Calculated properties

At the PBEsol on HSE06 geometries level, a silicon atom occupying an aluminum lattice site paired with a lithium atom occupying an aluminum lattice site in 2H-AlN (charge 0, spin 1/2, about C1 symmetry, nucleus: N with 4 Al at 1.89 to 1.90 Å, 2.88 Å from the atom with the most spin) shows a ¹⁴N Fermi contact hyperfine constant of 2.49 MHz, an axial part b of the ¹⁴N hyperfine interaction (A∥ = a_iso + 2b) of 2.51 MHz, a ¹⁴N quadrupole coupling constant e²qQ/h of 0.29 MHz and a Voronoi atomic spin population ρ of 0.047 electrons.
At the DD-PBE0 on HSE06 geometries level, a fluorine interstitial paired with a germanium atom occupying a gallium lattice site in wurtzite GaN (P6_3mc, #186) (charge +1, spin 1/2, about C1 symmetry, nucleus: N with 4 Ga at 1.94 to 1.97 Å, 2.74 Å from the atom with the most spin) (remark: this charge is never the stable one) shows a ¹⁴N Fermi contact hyperfine constant of 13.7 MHz, an axial part b of the ¹⁴N hyperfine interaction (A∥ = a_iso + 2b) of 4.38 MHz, a ¹⁴N quadrupole coupling constant e²qQ/h of 0.22 MHz and a Voronoi atomic spin population ρ of 0.080 electrons.
At the r2SCAN on HSE06 geometries level, Mg on B's site next to O on N's site in h-BN (P63/mmc) (at the measured lattice, charge -1, spin 1/2, about Cs symmetry, nucleus: N with 2 B at 1.38 to 1.39 Å and 1 Mg at 1.92 Å, 3.93 Å from the atom with the most spin, mean of 2 alike) (remark: in a test radical the isotropic part was over 25% off the all-electron value) shows a ¹⁴N Fermi contact hyperfine constant of 0.95 MHz and an axial part b of the ¹⁴N hyperfine interaction (A∥ = a_iso + 2b) of 0.20 MHz.